Calculated properties

| Compound | System | Theory | Remark | Isotropic 69Ga hyperfine splitting constant of the atom bearing the most spin density, in the 0 charge state [MHz] |
|---|---|---|---|---|
| N vacancy in the interfacial region of pseudomorphic Al₀.₅Ga₀.₅N on GaN(0001) | 6.1 Å into the Al₀.₅Ga₀.₅N from interface 1, the Ga-face (0001) of GaN against Al₀.₅Ga₀.₅N, site bonded to 2 Al + 2 Ga | HSE06 | one site in one model; this method missed its lab check | 1975.4 |